Within DFT (PBEsol), Pb2ZrSnO6 in P4/mmm is found to have a mean atomic volume of 14 Å³/atom.
TiC in P-6m2 was studied in WC, where its electronic DOS in a window of about ±0.2 eV centered on the Fermi energy equals 0.206 states/eV per atom and its avg. Fermi velocity vF equals 2.583 10⁵ m/s.
Fe5NiSnGe in Amm2 was studied in DFT (PBEsol), where its net spin moment equals 1.4 μB per atom.
Within DFT (PBE), SiGe in P-3m1 (under biaxial strain of +1.6% in the (11-20) plane) is found to have an ε⊥ (normal to the (11-20) plane) of -0.629 %.
Mo2SSe3 in P3m1 was studied in HSE06@PBE, where its computed smallest direct gap equals 1.737 eV.
HfSi3O8 in C2 was studied in DFT (PBEsol) (remark: doubtful), where its lattice constant a equals 7.423 Å, its lattice constant c equals 7.481 Å and its average nearest-neighbor distance at the 4-coordinate Hf site equals 1.943 Å.
L12 Pd3Pt was studied in PET-OMAD-S (machine-learned potential), where its compression modulus equals 220 GPa.
Within AM05, WMoSi4 in P2 (under biaxial strain of +1.5% in the (100) plane) is found to have a mean atomic volume of 13 Å³/atom.
Ba2SrHf3O9 in P-3m1 was studied in r2SCAN meta-GGA (remark: doubtful: it includes the strain energy of another functional's geometry), where its heat of formation equals -3.7 eV atom⁻¹.
Within DFT (PBE), RuRh in R-3m is found to have an avg. Fermi velocity vF of 5.930 10⁵ m/s.
zirconium disulfide in P21/c was studied in r2SCAN meta-GGA, where its mean atomic volume equals 21 Å³/atom.
Within DFT (PBEsol), In2AlAs3 in Cc (under biaxial strain of +1% in the (010) plane) (remark: doubtful: the gap is so narrow that the bands may be inverted) is found to have an electron effective mass of 0.02 m0.
Within Stillinger-Weber (force field), Cd2Zn2S3Te in P3m1 is found to have a mean atomic volume of 24 Å³/atom.
Within DFT (PBE), PdNi3 in Cmmm is found to have an electronic DOS in a window of about ±0.2 eV centered on the Fermi energy of 1.676 states/eV per atom, a spin polarization near EF of -80.15 %, an arithmetic mean of the Voigt and Reuss shear moduli of 82.07 GPa, an isotropic Young's modulus in the Voigt–Reuss–Hill (VRH) scheme of 214.4 GPa, a largest on-site spin moment of 0.748 μ_B and a VRH Poisson's ratio of 0.306.
Within SevenNet-l3i5 (machine-learned potential), Cs2AuO4 in I4/mmm (remark: without LO-TO splitting) is found to have a highest optical phonon frequency at Γ of 645 cm-1.
BiAsSe2Te in R3m (fixed BiSbSe2Te cell) was studied in DFT-LDA, where its computed smallest direct gap equals 0.317 eV.